{"compound": "amorphous InGaZnO_x (In/Ga/Zn molar ratio 5/1/6)", "system": "O atom (neighbours Zn at 1.96 Å (which has 4 O), In at 2.13 Å (5 O), In at 2.17 Å (6 O), In at 2.22 Å (5 O)), defect-free quenched configuration #7, spectral broadening 1 eV, measured ZnO peak used as the energy calibration standard", "method": "LAK with a full core hole on r2SCAN geometries", "remark": "not checked against measurements; a learned potential made the glass", "oxygen K-edge photoabsorption cross section at peak 1 of 3 [Mb]": 1.24, "O K-edge XAS peak cross-section (peak 2 of 3) [Mb]": 0.54, "maximum cross-section of the 3rd of 3 peaks in the O K-edge absorption spectrum [Mb]": 0.43}
{"compound": "one Rh_Si substitutional defect at 0.6 Å depth under the h-MoSi2(10-11) surface with Si termination", "method": "RPBE on rescaled rev-vdW-DF2 geometries", "remark": "the same calculation in rev-vdW-DF2 missed its lab check on pure metals", "Rh-for-Si substitution energy vs. solid rhodium and silicon [eV]": 0.50, "energy change on moving the impurity to this site from an equivalent site 4.5 Å below the surface [eV]": -0.89}
{"compound": "RuO4/Si(100)-(2×1)-F (one F bonded to each dimer atom)", "system": "coverage 0.85 per nm², reacted: split into RuO2 (on Si) and 2 × O (on Si), 2 Ru-O bonds opened", "method": "RPBE-D3//r2SCAN+rVV10", "remark": "not checked against measurements; other products may be lower", "reactive adsorption energy from the gas (negative if exothermic) [eV]": -6.32}
{"compound": "β-Si3N4(0001) with 6.0 NH2 and 6.0 NH per nm²", "system": "reaction N-H* + N-Ta(NMe2)4* → (N)2Ta(NMe2)3* + HNMe2 (later ligand exchange; following N-H* + Ta(NMe2)5 → N-Ta(NMe2)4* + HNMe2; the grafted Ta is bonded to one NH of the surface), 1.50 nm² cell", "method": "r2SCAN+rVV10", "remark": "not checked against measurements", "ΔEr (to separated products, best site found) [eV]": 0.62}
{"compound": "MIM structure with a monoclinic ZrO2(010) dielectric, TiN(001) electrodes and 5.5 × 10¹⁴ cm⁻² of excess O", "system": "O atom (bonded to 1 Ti at 1.92 Å and 2 Zr at 2.02 to 2.27 Å; 2.8 Å from the defect's centre; 2.1 Å into the monoclinic ZrO2(010) from the electrode's outer plane) at C on N's site (in the electrode's outer plane) in a stack", "method": "LAK ΔSCF on r2SCAN geometries", "remark": "atoms' shifts narrowly missed their lab check; one small model of the interface; the oxide's binding energies are probably too high", "O 1s core-electron binding energy (CEBE) from the Fermi level, with one-line calibration to experiment [eV]": 529.90}
{"compound": "ordered Hf0.5Zr0.5O2", "space_group": "Pc", "system": "complex formed by a substitutional Y impurity at the Zr site and a vacancy on the O sublattice, polar orthorhombic phase, Hf and Zr in alternate (001) planes, charge +2, spin 1/2, on the O site with 1 Hf and 2 Zr at a mean 2.11 Å, about C1 symmetry, nucleus: Y with 7 O at 2.18 to 2.79 Å, part of the defect, 2.35 Å from the atom with the most spin", "method": "DD-PBE0 on HSE06 geometries", "remark": "the isotropic part lacks core polarization", "A_iso(⁸⁹Y) [MHz]": 0.77, "axial component b of the ⁸⁹Y hyperfine tensor (where A∥ = a + 2b) [MHz]": -0.66}
{"compound": "amorphous Ga-Zn-O with Ga:Zn = 2:1", "system": "O atom (neighbours Ga at 1.84 Å (which has 5 O), Zn at 1.90 Å (4 O), Zn at 1.93 Å (3 O)), defect-free quenched configuration #8, spectral broadening 1 eV, measured ZnO peak used as the energy calibration standard", "method": "r2SCAN with a full core hole", "remark": "not checked against measurements; a learned potential made the glass", "maximum cross section σ_max of the sole O K-edge absorption peak [Mb]": 1.26}
{"compound": "the reaction AlH(CH3)* → Al(CH3)* + H* on Al/Ru-terminated RuAl(110)", "method": "RPBE//rev-vdW-DF2", "remark": "the top lies below the separated reactants or products", "energy barrier for the surface reaction from the adsorbed initial state [eV]": 0.06}
{"compound": "adsorbed MoO2Cl2 on Si-terminated Mo3Si(110) carrying 11.8 pre-adsorbed O per nm²", "system": "surface cell area 1.35 nm²", "method": "r2SCAN+rVV10//rev-vdW-DF2", "remark": "the same calculation in rev-vdW-DF2 missed its lab check on clean surfaces; the surface itself rearranges; the layer rearranges into a higher form than its reference, and a lower one may exist; it may split as it lands; the layer has a lower arrangement that the search missed", "adsorption energy, with more negative values meaning stronger binding [eV]": -1.74, "coverage-induced change in adsorption energy from the clean surface (positive if weaker) [eV]": 1.44}
{"compound": "CH3C(ads) → CH3(ads) + C(ads) on Al-terminated NiAl(100)", "method": "harmonic transition-state theory on RPBE//rev-vdW-DF2", "log10 of the forward rate constant in s⁻¹ at 200 °C": -4.0, "log10 of the forward rate constant in s⁻¹ at 300 °C": -1.1, "log10 of the forward rate constant in s⁻¹ at 400 °C": 1.0, "common logarithm of the rate constant of the back reaction in s⁻¹ per site, at 300 °C and unit coverages": -5.9}
{"compound": "a 4-atom Re cluster on α-cristobalite SiO2(101) with 2.4 OSiMe3 and 2.4 OH per nm²", "system": "unreacted with the surface", "method": "r2SCAN+rVV10", "remark": "this method missed its lab check; may include a change of the surface itself; an atom lies within the surface; a lower flat form between the capping groups may have been missed; rests on an intact structure that is metastable against reacting with the surface; the flat form may be barely stable, or a saddle; the flat form isn't level", "flat-lying to heaped or upright conversion energy [eV]": -1.09}
{"compound": "amorphous In-Zn oxide (In:Zn = 1:1)", "system": "hydroxyl's O at interstitial H (charge -1; with two electrons trapped on metals)", "method": "LAK ΔSCF on r2SCAN geometries", "remark": "a learned potential made the glass; without the cell's charged background, about 0.2 eV higher per unit of positive charge; most sites may ionize in a larger cell; some sites aren't minima in HSE06; most sites include a lasting rearrangement of the glass; most sites are probably less stable than at charge +1", "ΔBE(O 1s) vs. the defect-free film's O mean, avg. of the 3 sites bonded to 1 In + 2 Zn [eV]": 1.14, "O 1s BE shift vs. the defect-free film's O mean (average of the 4 sites with 3 Zn as bonded neighbors) [eV]": 1.39}